First-principles data

Q: What does PET-OMAD-S (machine-learned potential) give for InGaAl2P4 (space group R3m, no. 160)?
A: The modulus of rigidity (Hill average) is 38.08 GPa, the isotropic Young's modulus in the Voigt–Reuss–Hill (VRH) scheme is 97.90 GPa, the stiffness matrix element C11 is 134.0 GPa, the stiffness matrix element C12 is 50.44 GPa, the stiffness matrix element C13 is 41.95 GPa and the stiffness matrix element C33 is 148.3 GPa.

Task: estimate the DFT-PBEsol result for Cd3HgSTeSe2 (space group Cm, no. 8).
Answer: modulus of rigidity (Hill average) 14.49 GPa, isotropic Young's modulus in the Voigt–Reuss–Hill (VRH) scheme 39.65 GPa, highest zone-center phonon frequency of the computed cell 250.1 cm⁻¹, alloy formation enthalpy from the R3m parent compounds Cd3HgSTe3 and Cd3HgSSe3 7.545 meV/atom, polycrystalline Poisson's ratio ν (Hill average) 0.369 and vL (polycrystal) 3.360 km/s

Task: estimate the PET-OMAD-S (machine-learned potential) result for Li4Zn4AsP3 (space group P-43m, no. 215).
Answer: modulus of rigidity (Hill average) 49.86 GPa, isotropic Young's modulus in the Voigt–Reuss–Hill (VRH) scheme 119.1 GPa, highest zone-center phonon frequency of the computed cell 399.5 cm⁻¹, alloy formation enthalpy from the F-43m parent compounds LiZnAs and LiZnP 3.752 meV/atom, polycrystalline Poisson's ratio ν (Hill average) 0.194 and vL (polycrystal) 5.697 km/s

Task: estimate the PET-OMat-S (machine-learned potential) result for Au2PTe3I2 (space group Pm, no. 6).
Answer: modulus of rigidity (Hill average) 9.87 GPa, isotropic Young's modulus in the Voigt–Reuss–Hill (VRH) scheme 26.65 GPa, highest zone-center phonon frequency of the computed cell 270.5 cm⁻¹, polycrystalline Poisson's ratio ν (Hill average) 0.350, vL (polycrystal) 2.428 km/s and transverse sound velocity vt of the polycrystalline aggregate 1.165 km/s

Q: What does GFN1-xTB (tight binding) give for WHfMo2S5Se3 (space group Pm, no. 6) (remark: doubtful: it relaxed to a cell whose proportions differ from the given one's by over 8%)?
A: The modulus of rigidity (Hill average) is 19.44 GPa, the isotropic Young's modulus in the Voigt–Reuss–Hill (VRH) scheme is 51.42 GPa, the highest zone-center phonon frequency of the computed cell is 366.8 cm⁻¹ and the polycrystalline Poisson's ratio ν (Hill average) is 0.323.

Task: estimate the DFT-PBEsol result for MoPb2 (space group P6_422, no. 181) (remark: doubtful).
Answer: modulus of rigidity (Hill average) 44.91 GPa, isotropic Young's modulus in the Voigt–Reuss–Hill (VRH) scheme 118.0 GPa, stiffness matrix element C11 149.8 GPa, stiffness matrix element C12 73.83 GPa, stiffness matrix element C13 76.01 GPa and stiffness matrix element C33 216.3 GPa

Task: estimate the rigid-ion Morse (force field) result for ScAlO3 (space group R-3).
Answer: modulus of rigidity (Hill average) 104.1 GPa, isotropic Young's modulus in the Voigt–Reuss–Hill (VRH) scheme 272.6 GPa, stiffness matrix element C11 406.6 GPa, stiffness matrix element C12 158.8 GPa, stiffness matrix element C13 152.2 GPa and stiffness matrix element C33 400.4 GPa
As measured, ScAlO3 (perovskite, Pnma) has a shear modulus of 140 GPa (isotropic aggregate).

Task: estimate the SevenNet-l3i5 (machine-learned potential) result for Be2ZnCdSe3Te (space group Pmm2, no. 25).
Answer: modulus of rigidity (Hill average) 23.50 GPa, isotropic Young's modulus in the Voigt–Reuss–Hill (VRH) scheme 61.60 GPa, highest zone-center phonon frequency of the computed cell 480.4 cm⁻¹, alloy formation enthalpy from the Pmm2 parent compounds Be2Cd2Se3Te and Be2Zn2Se3Te 8.930 meV/atom, polycrystalline Poisson's ratio ν (Hill average) 0.311 and vL (polycrystal) 4.132 km/s